1. Co$_4$MoHf$_5$ (P4/mmm): r2SCAN total magnetic moment per atom 0.33 Bohr magnetons per atom
2. CdTi$_2$ (P6$_3$/mmc): HSE03 total magnetic moment per atom 0.72 Bohr magnetons per atom
3. Fe6AlGaSi4 (P6/mmm): r2SCAN total magnetic moment per atom 0.81 Bohr magnetons per atom
4. FeCo7 (Fm-3m), +2% biaxial strain in the (001) plane, other dimensions held: PBEsol total magnetic moment per atom 1.73 Bohr magnetons per atom